{"formula": "Cs2TlCl5", "sg": "I4mm, No. 107", "case": "-1.5% [110] uniaxial strain", "xc": "LAK", "harmonic mean of the directional hole effective masses [m₀]": 2.116, "elastic strain energy [meV atom⁻¹]": 0.357, "uniaxial normal stress (compression negative) [GPa]": -0.177}
{"formula": "Ti3NiRh2", "sg": "P4/mmm, No. 123", "xc": "GGA-PBEsol", "optical reflectivity at a wavelength of 589 nm [%]": 42.88, "real part of the complex refractive index at 589 nm": 3.223, "589 nm extinction coefficient": 2.176, "real part of the complex refractive index at 193 nm": 0.849, "193 nm extinction coefficient": 2.443}
{"formula": "Ti2CrCoPt2Al2", "sg": "Pmmm, No. 47", "case": "+1.5% [100] uniaxial strain", "xc": "PBEsol+DMFT", "calculated electronic band gap [eV]": 0.00}
{"formula": "Si3GeO8", "sg": "I-42m, No. 121", "xc": "r2SCAN+D3(BJ)", "D_calc [g/cm³]": 3.696, "average nearest-neighbor distance [Å]": 1.652, "lattice parameter a [Å]": 4.070, "c lattice constant [Å]": 15.45, "mean bond length between the O site and its 2 nearest neighbours [Å]": 1.673}
{"formula": "Cu12Zn3Sn", "sg": "P4/mmm, No. 123", "case": "P = 16 GPa", "xc": "GGA-PBEsol", "calculated electronic band gap [eV]": 0.00}
{"formula": "K2GeI6", "sg": "I4/m, No. 87", "xc": "r²SCAN", "remark": "doubtful: the cell is unstable against strain in DFT", "C44 [GPa]": 4.67, "Poisson's ratio νH in the Hill approximation": 0.354, "polycrystalline longitudinal elastic wave velocity vl [km s⁻¹]": 2.092, "polycrystalline shear wave velocity [km s⁻¹]": 0.994, "Debye temperature from elastic constants [K]": 97.60}
{"formula": "Mg2ZnAl", "sg": "P63/mmc", "xc": "MS-PBEl", "average volume per atom [A^3/atom]": 19.6}
{"formula": "AsTe", "sg": "Fm-3m, No. 225", "xc": "HISS+SOC", "calculated electronic band gap [eV]": 0.00}
{"formula": "Ta9Ir", "sg": "C2/m, No. 12", "xc": "r²SCAN", "average volume per atom [A^3/atom]": 17.6}
{"formula": "H2Cd2O3", "sg": "P-3m1", "xc": "RPA@r2SCAN", "remark": "doubtful: it includes the strain energy of another functional's geometry", "formation energy from the elements [eV atom⁻¹]": -1.14}
{"formula": "Ba2SrMgS4", "sg": "P2/m, No. 10", "xc": "PET-MAD-S 1.6+D3(BJ) (machine-learned potential)", "bulk modulus K [GPa]": 54}
{"formula": "InGa3BP5", "sg": "R3m, No. 160", "case": "biaxial ε∥ = -1.5%, (11-20) plane", "xc": "GGA-PBEsol", "average volume per atom [A^3/atom]": 19.0}
{"formula": "TaRu7", "sg": "Fm-3m, No. 225", "xc": "revTPSS", "remark": "doubtful: it includes the strain energy of another functional's geometry", "formation energy from the elements [eV atom⁻¹]": -0.02}
{"formula": "GdAgSe2", "sg": "I41md, No. 109", "case": "P = 3 GPa", "xc": "HSE", "maximum local spin moment [μ_B]": 6.860}
{"formula": "SiP2O6F2", "sg": "P-3", "xc": "r²SCAN", "average electron effective mass [m₀]": 0.54}
{"formula": "rhombohedral perovskite potassium niobium oxide", "case": "-4.5% biaxial strain parallel to (11-20), zero out-of-plane strain", "xc": "DFT-LDA", "elastic strain energy [meV atom⁻¹]": 80.38, "average in-plane stress (tensile positive) [GPa]": -25.05}